Within r²SCAN+rVV10, SiSTe [P21/c] is found to have a calculated VBM–CBM gap of 2.26 eV.